Compound; Space group; System; Method; Remark; Result
Mg3Al2N4; C2/c; -; GGA-PBEsol; -; "smallest first-neighbour distance of nitrogen 1.862 Å; longest center-to-vertex distance in the N coordination polyhedron 2.312 Å"
BaTi2HfO6 (barium titanium hafnium oxide); R32; at 3 GPa; PET-OMat-S (machine-learned potential); -; volume per atom 12.3 A^3/atom
intermetallic W4Ag3; Fmm2; -; vdW-DF-cx; doubtful: it includes the strain energy of another functional's geometry; formation energy from the elements 0.40 eV per atom
FeSb2 (iron antimonide); I4/mcm; -; GGA-PBEsol; -; "density of states N(E) averaged over approximately E_F ± 0.2 eV 0.835 states/eV per atom; maximum spin magnetic moment on a single atom 1.473 μB"
Rb6BiAs (rubidium bismuth arsenide); P4/mmm; at 6 GPa; r²SCAN+D4+SOC; -; hole effective mass (harmonic mean over directions) 0.540 m₀
CoNi3Ge2Si2; Pm; +0.8% biaxial strain in the (010) plane; GGA-PBE; -; "longest center-to-vertex distance in the Si coordination polyhedron 2.791 Å; perpendicular strain ε_⊥ along the (010) normal -1.308 %"
BaPbTi2O6 (barium lead titanium oxide); Amm2; -; r²SCAN; -; volume per atom 12.8 A^3/atom
Pb3SnO4 (lead tin oxide); Pm; -2% biaxial strain in the (001) plane; LDA; doubtful: the k-points may have missed a band edge, or a crossing of bands; CBM effective mass 0.28 m₀
GaAlO3 (gallium aluminum oxide); Pmn21; -0.5% biaxial strain in the (001) plane; GGA-PBE; -; CBM effective mass 0.38 m₀
BeTeO4; I-4; -; LAK; doubtful; hole effective mass (harmonic mean over directions) 2.430 m₀
Li2HfMoO6; R3; -; SCAN; doubtful; CBM effective mass 1.52 m₀
Ag2PbGeO4; P-3m1; -; SevenNet-l3i5 (machine-learned potential); -; volume per atom 15.6 A^3/atom
intermetallic TaNbW2; C2/c; -; GGA-PBE; -; volume per atom 16.9 A^3/atom
GaAl2As3 (gallium aluminum arsenide); P3m1; +2.4% biaxial strain in the (0001) plane, other dimensions held; PET-MAD-S 1.6+D3(BJ) (machine-learned potential); without LO-TO splitting; highest phonon wavenumber at q = 0 (without LO–TO splitting) 371 cm^-1
WMoSi4 (tungsten molybdenum silicide); C2/m; -; LDA; -; volume per atom 13.1 A^3/atom
Al2NP; P-4m2; on the lattice of Ga2NP; LDA; -; bulk modulus K 107 GPa